According to rev-vdW-DF2, S adatoms on the stepped Ru(10-15) surface (S coverage 1.0 atoms/nm², lowest-energy site) (remark: this method missed its lab check on pure metals) has a S adsorption energy E_ads referenced to gas-phase H2S minus H2 (negative values are exothermic) of -2.91 eV.
At the HSE06-D3(BJ) on r2SCAN+rVV10 geometries level, a lone Cl2 molecule on free-standing 2D h-BN with an 16-atom vacancy of four rings in a pyrene arrangement, the pore rim of 10 atoms each carrying one H (relaxed defect asymmetric between its two sides, one designated the upper) (remark: r2SCAN+rVV10 missed its lab check on the few such cases measured; the molecule can also react with the sheet) shows an adsorption energy (in its physisorption well on the way in from above, negative if bound) of -0.272 eV.